First-principles data

When the gas-phase reaction MoCp(allyl)(CO)2 → MoCp(CO)2 + allyl is calculated with ωB97M(2)//PBE0-D3(BJ) (remark: not checked against measurements; a ground state's spin is unsure), the ΔH$_{diss}$(298 K) of the bond is 361.9 kJ mol⁻¹.
We ran CCSD(T)//PBE0-D3(BJ) on the gas-phase reaction Ag(tfac) → Ag + tfac (tfac: trifluoroacetylacetonato) (remark: not checked against measurements) and found that its ΔH$_{diss}$(298 K) of the bond is 253.7 kJ mol⁻¹.
When the gas-phase reaction PCl2(NHtBu) → PCl2 + NHtBu is calculated with ωB97M-V//PBE0-D3(BJ) (remark: not checked against measurements), the ΔH$_{diss}$(298 K) of the bond is 327.1 kJ mol⁻¹, the G(products) − G(reactants) at 298 K and 1 bar is 270 kJ mol⁻¹, the G(products) − G(reactants) at 500 K and 1 bar is 230 kJ mol⁻¹ and the G(products) − G(reactants) at 700 K and 1 bar is 190 kJ mol⁻¹.
We ran PBE0-D3(BJ) on the gas-phase reaction BiH2Ph → BiH2 + Ph (remark: not checked against measurements) and found that its ΔH$_{diss}$(298 K) of the bond is 236.1 kJ mol⁻¹ and its ΔS of reaction at T = 298 K and p = 1 bar is 154 J/(mol K).
When the gas-phase reaction ZnMeBr → ZnBr + Me is calculated with r2SCAN-D4//PBE0-D3(BJ) (remark: the same calculation in ωB97M-V missed its lab check), the ΔH$_{diss}$(298 K) of the bond is 289.7 kJ mol⁻¹.
We ran ωB97M(2)//PBE0-D3(BJ) on the gas-phase reaction InH2Cl → InH2 + Cl (remark: not checked against measurements) and found that its ΔH$_{diss}$(298 K) of the bond is 411.6 kJ mol⁻¹.
When the gas-phase reaction NbF4Cl → NbF4 + Cl is calculated with ωB97M-V//PBE0-D3(BJ) (remark: not checked against measurements), the ΔH$_{diss}$(298 K) of the bond is 346.4 kJ mol⁻¹, the G(products) − G(reactants) at 298 K and 1 bar is 305 kJ mol⁻¹, the G(products) − G(reactants) at 500 K and 1 bar is 277 kJ mol⁻¹ and the G(products) − G(reactants) at 700 K and 1 bar is 248 kJ mol⁻¹.
We ran ωB97M-V//PBE0-D3(BJ) on the gas-phase reaction BBr3(NH2Me) → BBr3 + MeNH2 (remark: this method missed its lab check) and found that its ΔH$_{diss}$(298 K) of the bond is 138.8 kJ mol⁻¹, its G(products) − G(reactants) at 298 K and 1 bar is 89 kJ mol⁻¹, its G(products) − G(reactants) at 500 K and 1 bar is 55 kJ mol⁻¹ and its G(products) − G(reactants) at 700 K and 1 bar is 22 kJ mol⁻¹.
When the gas-phase reaction LaCl3(PH3) → LaCl3 + PH3 is calculated with r2SCAN-D4//PBE0-D3(BJ) (remark: not checked against measurements), the ΔH$_{diss}$(298 K) of the bond is 61.9 kJ mol⁻¹.
We ran ωB97M-V//PBE0-D3(BJ) in PySCF on the gas-phase reaction AlF(OH)2 → AlF(OH) + OH (remark: not checked against measurements) and found that its ΔH$_{diss}$(298 K) of the bond is 539.1 kJ mol⁻¹.
We ran ωB97M(2)//PBE0-D3(BJ) on the gas-phase reaction ScPhCl2 → ScCl2 + Ph (remark: not checked against measurements) and found that its ΔH$_{diss}$(298 K) of the bond is 337.8 kJ mol⁻¹.
When the gas-phase reaction Rh(acac)(chd) → Rh(chd) + acac (acac: acetylacetonato, chd: 1,3-cyclohexadiene) is calculated with r2SCAN-D4//PBE0-D3(BJ) (remark: not checked against measurements; a structure keeps a stray imaginary mode), the ΔH$_{diss}$(298 K) of the bond is 456.2 kJ mol⁻¹.